Simulation summary

crystal & space group & case & theory & remark & result & observed \\
\hline
ordered InAs0.25P0.25Sb0.5 & #6 & - & PET-OMAD-S (machine-learned potential) & - & average volume per atom 30.6 Å³ per atom & - \\
PbCdSeTe & #160 & - & r2SCAN & - & computed max. energy gap near E_F 0.361 eV; computed gap between the highest occupied and lowest unoccupied levels 0.361 eV & - \\
FeB-type MnB & - & - & LDA & - & magnetic moment per atom 0.93 Bohr magnetons per atom & saturation moment per atom 0.96 μB (extrapolated to 0 K) \\
ordered RuGe0.5Si0.5 & #4 & (001)-oriented surface, 9.5 Å film & PBE & - & electron work function 4.53 eV & - \\
ordered InP0.25As0.5Sb0.25 & #160 & Si incorporated on the Sb sublattice, 1 in 4 & r2SCAN & - & length of lattice vector a 4.321 Å; c-axis length 42.83 Å; mean dopant-site bond length (CN = 4) 2.574 Å; ΔV/V (per-atom volumes) -1.922 % & - \\
Pb3C2Ge & #156 & - & PBE & - & length of lattice vector a 3.974 Å; c-axis length 10.27 Å; crystal density 8.488 g/cm^3; average nearest-neighbor distance ⟨d_NN⟩ 2.393 Å; minimum distance between any two atoms 2.291 Å & - \\
AsN & #36 & 2D sheet, 1 layer & rev-vdW-DF2 & - & CBM depth below vacuum 3.41 eV & - \\
Hf2TiN3 & #164 & (10-10)-oriented surface, 8.2 Å film & PBE & - & surface energy σ 2.60 J/m2 & - \\
Co3PtSi4 & #146 & - & r²SCAN+rVV10 & - & density of states within about 0.4 eV of the Fermi energy 0.337 states/eV per atom & - \\
PdAu2 & - & (001) thin film, about 12 Å thick & r²SCAN+SOC & - & density of states within about 0.2 eV of the Fermi energy 0.406 states/eV per atom & - \\
ordered Al0.375In0.375Ga0.25P0.25As0.75 & #6 & - & PET-OMat-S (machine-learned potential) & - & isotropic aggregate V_P 4.876 km s⁻¹; isotropic aggregate V_S 2.772 km s⁻¹; θ_D^el 314.0 K & - \\
CdIn2Se4 & P-42m & Na substituting for Cd, under +1% of biaxial strain in the (001) plane, 1 in 4 & r²SCAN0 & doubtful: a missing or small moment may come from starting with too little spin, or none & computed max. energy gap near E_F 2.128 eV; net spin magnetisation per cell 0.000 μB; largest single-site spin moment (m_max) 0.000 μB & undoped CdIn2Se4 (α, P-42m): band gap 1.61 eV (83 K, indirect, photoconductivity) \\